Q: What does LAK on r²SCAN geometries give for a Zn atom (neighbours O at 1.95, 1.98 and 2.08 Å; nearest metal Zn at 2.77 Å; 1.77 Å from the defect) with the most spin in its sphere at an O vacancy (charge +1; the missing O was bonded to 1 In, 1 Ga and 2 Zn; nearest metals Zn at 1.8 Å, Zn at 1.8 Å, In at 2.6 Å, Ga at 2.9 Å and Zn at 3.5 Å) in amorphous In-Ga-Zn-O (In:Ga:Zn = 5:1:6) (remark: not checked against measurements; a learned potential made the glass; it may ionize in a larger cell; the isotropic part lacks core polarization; this form is never the stable one in HSE06)?
A: The ⁶⁷Zn Fermi contact coupling constant is 259 MHz, the principal ⁶⁷Zn HFCC (smallest in magnitude) is 248 MHz, the principal ⁶⁷Zn HFCC (middle in magnitude) is 251 MHz and the principal ⁶⁷Zn hyperfine coupling constant of largest magnitude is 278 MHz.

Task: estimate the r²SCAN-D4//ωB97X-D3(BJ) result for gaseous SbH2Me (name: dihydrido(methyl)antimony) (remark: not checked against measurements).
Answer: IE_v 9.16 eV and ionization energy (adiabatic) 8.66 eV

Task: estimate the r²SCAN+rVV10 result for free-standing GaS monolayer with Si at the Ga site (remark: such values missed their lab check).
Answer: (+/0) donor level above the valence band 2.09 eV, (+/0) donor level below the conduction band 0.71 eV, ε(+1/0) − E$_{vac}$ -4.40 eV, (0/-) acceptor level above the valence band 2.40 eV, (0/-) acceptor level below the conduction band 0.41 eV and ε(0/-1) − E$_{vac}$ -4.10 eV

Task: estimate the RPBE result for Sn replacing Co at the Σ11 (113)[1$\bar{1}$0] STGB in fluorite-structure CoSi$_{2}$ (0.94 nm² per solute atom) (remark: not checked against measurements; the fracture surfaces are metastable).
Answer: Rice-Wang strengthening energy per solute atom (positive = strengthening, negative = embrittling), solute left at its as-cleaved site -2.66 eV

Q: What does HSE06-D3(BJ)//r²SCAN+rVV10 give for the reaction Zr* + 4 F* → Zr vacancy + ZrF4(g) at a top Zr atom (originally bonded to 6 F) on β-ZrF4(-111) (1.80 nm² cell) (remark: not checked against measurements)?
A: The energy change on desorption of the etch product is 2.41 eV.

Task: estimate the ωB97X-D3(BJ) result for the vapor-phase oxidative addition (OA) step RuH$_{2}$(PF$_{3}$)$_{3}$ + H$_{2}$ → RuH$_{4}$(PF$_{3}$)$_{3}$.
Answer: Hirshfeld charge of Ru in the first reactant 0.06 e, reactive hydrogen–hydrogen bond length in the second reactant 0.76 Å and order of the reacting hydrogen-hydrogen bond in the second reactant from Mayer analysis 1.00

Q: What does r²SCAN+rVV10 give for one Pd atom on free-standing pristine monolayer 1T-HfSe2 (remark: not checked against measurements; may not be converged)?
A: The out-of-plane migration barrier through the layer from the landing site is 2.02 eV.

Task: estimate the RPBE//rev-vdW-DF2 result for BH2 adsorbed on Mo(110) precovered with 1.7 (CH3)3CN per nm² (1.75 nm² cell) (remark: the same calculation in rev-vdW-DF2 missed its lab check on clean surfaces; the clean surface's cell may differ in width).
Answer: change in adsorbate binding energy from the clean surface (positive = weakened, negative = strengthened) -0.07 eV

Task: estimate the harmonic transition-state theory on optB88-vdW//rev-vdW-DF2 result for cyclo[CH(SiCl$_{2}$)CHCHCHCH]* → C5H5* + SiCl$_{2}$* on the Si-terminated (011) surface of MnP-type RhSi (b < a < c) (remark: the same calculation in rev-vdW-DF2 missed its lab check on barriers).
Answer: log10 of the rate constant of the forward reaction in s⁻¹ at 200 °C 4.0, log10 of the rate constant of the forward reaction in s⁻¹ at 300 °C 5.7, log10 of the rate constant of the forward reaction in s⁻¹ at 400 °C 7.0 and log10(k$_{rev}$/s⁻¹) at 300 °C, per site at unit coverages 8.8

Task: estimate the rev-vdW-DF2 result for MnP-type IrSi (remark: not checked against measurements; has imaginary modes).
Answer: temperature-dependent free energy of formation evaluated at 200 °C in the harmonic approximation -0.655 eV per atom, temperature-dependent free energy of formation evaluated at 300 °C in the harmonic approximation -0.658 eV per atom and temperature-dependent free energy of formation evaluated at 400 °C in the harmonic approximation -0.660 eV per atom

Q: What does rev-vdW-DF2 give for Nb on Mo's site beside a vacancy of S in free-standing monolayer 2H-MoS2 (remark: not checked against measurements)?
A: The binding energy E$_{b}$ for neutral pair from neutral constituents (energy released on pairing) is 0.15 eV.

Q: What does HSE06 + transition-state theory with a kT/h prefactor give for near-interfacial V_O in an amorphous Al$_{2}$O$_{3}$/InGaZn$_{4}$O$_{7}$ bilayer, both layers amorphous (5.1 Å into the amorphous Al2O3 from interface 2, total charge +1, reaction: H in the O vacancy → the vacancy + H on a nearby anion) (remark: one path at one site in one model; may include a change elsewhere in the stack; not checked against measurements)?
A: The log10 k$_{f}$ (k$_{f}$ in s⁻¹, ZPE-corrected) at 125 °C is -17.4, the log10 k$_{f}$ (k$_{f}$ in s⁻¹, ZPE-corrected) at 400 °C is -4.8, the log10 of the backward rate constant in s⁻¹, including ZPE correction, at 125 °C is 1.5 and the log10 of the backward rate constant in s⁻¹, including ZPE correction, at 400 °C is 6.4.

Task: estimate the PBE0-D3(BJ)//ωB97X-D3(BJ) result for the reaction GaHF(g) + e⁻ → GaF⁺(g) + H⁻(g) + e⁻ (remark: not checked against measurements).
Answer: 0 K thermochemical limit for the reaction 10.76 eV

Task: estimate the rev-vdW-DF2 result for the reaction Ru(Me-amd)(CO)* → Ru(CO)* + Me-amd* on Ru(0001) precovered with 9.8 O per nm² (1.02 nm² cell, Me-amd: N,N'-dimethylacetamidinate) (remark: this method missed its lab check on clean surfaces' barriers; DFT didn't follow the whole path).
Answer: activation energy (E$_{a}$) relative to the adsorbed reactant state 1.11 eV and E$_{a}$,rev (from separately adsorbed products) 1.06 eV

Q: What does r²SCAN+rVV10 give for the band of the symmetric Si-H stretch of SiH3 bonded to Si (one mode per cell) at the reacting site after the step SiH4(g) → SiH3* + H* (at an adatom and the nearest rest atom (bare Si and bare Si)) on clean Si(111)-2×2 with adatoms (A$_{cell}$ = 1.5 nm²) (remark: not checked against measurements; this method's intensities are noisy on Si and Ge, and weak ones by twofold or more; the product may have lower forms)?
A: The infrared band strength per cell for out-of-plane polarisation is 23 km/mol.

Task: estimate the LAK on r²SCAN geometries result for an In atom (neighbours O at 2.10, 2.13, 2.18, 2.34 and 2.46 Å; H at 1.92 Å; nearest metal In at 3.07 Å; 1.92 Å from the defect) at an O vacancy holding two H (charge +2; as one H on metal and a hydroxyl; the missing O was bonded to 2 In and 2 Zn; nearest metals In at 2.2 Å, In at 2.6 Å, Zn at 2.7 Å, Zn at 3.0 Å and In at 3.8 Å) in amorphous In-Ga-Zn-O (In:Ga:Zn = 2:1:2) (remark: such values missed their lab check, which had only other elements; a learned potential made the glass; the structure isn't a minimum in HSE06).
Answer: C_Q(¹¹⁵In) -214 MHz and asymmetry parameter of the nuclear quadrupole interaction 0.53